DFT results

At the WC level, Ag3Ni (space group #221) (remark: doubtful) shows a density of states within about 0.2 eV of the Fermi energy of 0.495 states/eV per atom.
At the DFT-PBE level, ZrWMo2Se2Te6 (space group #6) (4 GPa) shows a density of states within about 0.4 eV of the Fermi energy of 0.431 states/eV per atom.